{"formula": "Ta3MoW2Al2", "sg": "I4mm", "xc": "PBEsol", "near-Fermi-level density of states (DOS, window half-width ≈ 0.4 eV) [states/eV per atom]": 0.759, "Hill-averaged shear modulus GH [GPa]": 78.01, "Young's modulus (Voigt–Reuss–Hill average) [GPa]": 208.4, "maximum zone-centre phonon frequency ω_max of the modelled cell [cm-1]": 320.6, "formation energy referenced to the P4/mmm phases of Ta2WAl and Mo2WAl [meV per atom]": 19.30, "Poisson's ratio (Voigt–Reuss–Hill average)": 0.336}
{"formula": "Sn3Te (tin telluride)", "sg": "P4/mmm", "case": "(110) facet, t_film = 9.2 Å", "xc": "PBEsol", "remark": "doubtful", "near-Fermi-level density of states (DOS, window half-width ≈ 0.2 eV) [states/eV per atom]": 0.536}
{"formula": "BaAu3Si", "sg": "C2/m", "case": "Hf substituting for Ba, 1 in 6", "xc": "PBEsol", "doped-site bond distance d_avg, averaged over the 16 nearest neighbours [Å]": 3.280, "volume change per atom [%]": -1.192}
{"formula": "AlNbC2 (aluminum niobium carbide)", "sg": "R-3m", "xc": "PBEsol", "formation enthalpy [eV/atom]": -0.09}